As₃Be₂PSn₂ (space group C2), Cr-for-Sn substitution / HSE06 / transition level ε(0/−) measured from the VBM 0.43 eV / transition level ε(0/−) measured down from the CBM 0.93 eV / transition level ε(−/2−) measured from the VBM 1.09 eV / transition level ε(−/2−) measured down from the CBM 0.27 eV
O₁₆Sr₂Zr₇ (space group R-3), Zr antisite on the Sr site, in the growth that favours it most / r2SCAN with HSE06 band edges (remark: further charges may be stable) / energy of defect formation with the Fermi level at the gap centre -1.55 eV